Simulation summary

According to HSE06, corrected for spin-orbit coupling, Te₂W [Pmn2₁] has a formation enthalpy of -0.14 eV/atom. As measured, it has a formation enthalpy of -38 kJ/mol, or -0.131 eV/atom (single crystal, 298.15 K, fluorine combustion calorimetry).
According to DFT-HSE06, cubic InP [F4̄3m] (structure from r2SCAN with the rVV10 vdW correction) (remark: on the structure from r²SCAN+rVV10, of the electrons alone, at long wavelengths) has a refractive index n of 3.01 and a double refraction of 0.000. Experiment gives it a refractive index of 3.37.